Simulation summary

acetone adsorbed on Mo(110), with half a layer of O in threefold hollows (2×1), not dissociated, surface concentration 0.89E14 cm-2
functional: rev-vdW-DF2
remark: not checked against measurements
adsorption energy (negative if bound): -1.18 eV

3R-MoS2 [R3m], W on Mo's site
functional: HSE06
remark: a further charge may be stable
only stable charge: 0.00 e

Zn(C2H5)(hfac) on Cu(111), hfac: hexafluoroacetylacetonate
functional: rev-vdW-DF2
remark: this method missed its lab check on binding energies
harmonic free energy of adsorption at 10 Pa (200 °C): 0.26 eV
harmonic free energy of adsorption at 10 Pa (300 °C): 0.54 eV
harmonic free energy of adsorption at 10 Pa (400 °C): 0.82 eV

alpha-GaN, F at an interstitial site, lowest-energy configuration for each charge state
functional: DD-r2SCAN
remark: not checked against measurements
transition level above valence band (+1/-1): 0.84 eV
pressure coefficient of the transition level's height above the valence band (+1/-1): -9 meV/GPa
pressure coefficient of the transition level's depth below the conduction band (+1/-1): 47 meV/GPa

hydroxyl-terminated α-Al2O3(0001), 15.3 bridging OH per nm², reaction O-AlMe2* + O3 → O-AlMe(CH2-OOOH)* (oxidant's insertion; following O-H* + AlMe3 → O-AlMe2* + CH4; the grafted Al is bonded to one O and one OH of the surface), lateral cell area of 1.37 nm²
functional: RPBE//r2SCAN+rVV10
remark: not checked against measurements; a higher saddle may lie on the way; one determinant describes ozone poorly; other bonds change too
reverse barrier: 2.18 eV

the reaction Al(CH3)3F* → Al(CH3)2F* + CH3* on Al-terminated Al3Ti(110)
functional: harmonic transition-state theory on r2SCAN+rVV10//rev-vdW-DF2
remark: the same calculation in rev-vdW-DF2 missed its lab check on barriers
log10 of the forward rate constant in s⁻¹ (200 °C): 9.6
log10 of the forward rate constant in s⁻¹ (300 °C): 10.1
log10 of the forward rate constant in s⁻¹ (400 °C): 10.5
log10 of the backward rate constant in s⁻¹ (300 °C, per site at unit coverages): 5.8

gas-phase reaction [Ti(SH)4]2 → 2 Ti(SH)4
functional: a collision-limit estimate on CCSD(T)//PBE0-D3(BJ)
remark: not checked against measurements
log10 of an upper bound on the high-pressure rate constant in s⁻¹ (200 °C): 10.4
log10 of an upper bound on the high-pressure rate constant in s⁻¹ (300 °C): 12.2

Al3Sc [Pm-3m, No. 221], γ-line for a rigid shift of 1/2[1-10] on the (111) plane, interlayer distance across the slip plane: 2.36 Å
functional: PBEsol on r2SCAN geometries
remark: not checked against measurements
unstable stacking fault energy (relaxed only along the normal): 965 mJ/m²
fault energy after the whole slip (relaxed only along the normal): 559 mJ/m²

2H-WS2:V (P63/mmc, 12.5% W-site substitution, [V] = 2.3×10²¹ cm⁻³), bulk layered material, ordered neutral dopants, lattice constants fixed at pristine r2SCAN+rVV10 values, SOC neglected
functional: HSE06 on r2SCAN+rVV10 geometries
remark: not checked against measurements
magnetic moment per dopant: 0.91 μB
magnetic moment on V: 0.79 μB
magnetic moment on V's neighbors: -0.10 μB

the Hf vacancy on Si-terminated C49 HfSi2(021), ideal cut
functional: PBEsol + transition-state theory with r2SCAN vibrations
remark: the same calculation in r2SCAN missed its lab check on pure metals' adatoms; its lowest form is Si vacancy plus Hf vacancy plus Si adatom; a lower path may exist; a lower form of the defect may exist; another, rearranged cut of this plane is lower; this ideal face wouldn't be stable in equilibrium
log10 of the defect's own diffusion coefficient in cm²/s at 300 °C (across [100]): -31.1
log10 of the surface mass-transport diffusivity δD in cm³/s at 100 °C (across [100], stoichiometric crystal): -69.9
log10 of the surface mass-transport diffusivity δD in cm³/s at 300 °C (across [100], stoichiometric crystal): -48.1
log10 of the surface mass-transport diffusivity δD in cm³/s at 400 °C (across [100], stoichiometric crystal): -42.1

single gas-phase pair of neutral Mg and Rh atoms, lowest-lying state found, unrestricted orbitals
functional: scalar-relativistic MP2
remark: unlike r2SCAN's
net number of unpaired spins (0.6 Å apart): 3

single gas-phase pair of neutral K and Te atoms, lowest-lying state found, rV(r)/(Z_1Z_2) in atomic units
functional: scalar-relativistic r2SCAN
remark: not checked against measurements
screening function (0.6 Å apart): 0.0429
screening function (0.7 Å apart): 0.0298
screening function (0.8 Å apart): 0.0216
screening function (0.9 Å apart): 0.0162
screening function (1 Å apart): 0.0123
screening function (1.1 Å apart): 0.00940

Cs2AgAuCl6 [Fm-3m, No. 225], r²SCAN geometry
functional: LAK + Boltzmann transport with a constant relaxation time
remark: the same calculation in r2SCAN missed its lab check on Hall coefficients for a constant mean free path; without dispersion, so weakly bound layers or chains may lie too far apart; the mean Hall coefficient's sign depends on the scattering that is assumed
ordinary weak-field Hall coefficient at 295 K (negative if electron-like): 5.44 ×10⁻¹⁰ m³/C

gaseous CrBr2, name: chromium dibromide
functional: ωB97M-V without VV10//ωB97X-D3(BJ)
dipole moment: 2.34 D

aqueous cleavage of the Si-N bond of SiF3-NHSiH3 (a cluster model of silicon nitride) by NH2OH (by its O), 3 extra explicit H2O, [etchant] = 1 M, associative pathway
functional: LC-ωPBE-D3(BJ)/SMD//B3LYP-D4
remark: this method missed its lab check; the change with temperature is unreliable; another path, with a much lower barrier, may be taken instead; ωB97M-V's Si-N barriers are far below those from measured etch rates
log10 of the Eyring rate per bond in s⁻¹ (80 °C, 1 mol/L of etchant): 7.0

vanadium on W's site in free-standing monolayer 2H-WS2
functional: rev-vdW-DF2
remark: depends on the cell's size; such values missed their lab check
transition level above valence band (+1/0): -0.29 eV
transition level below conduction band (+1/0): 2.15 eV
transition level relative to the vacuum level (+1/0): -6.21 eV